Simulation summary

With DFT (PBE), we obtain for cubic perovskite RbMgF3 a conduction-band effective mass of 0.48 m_e.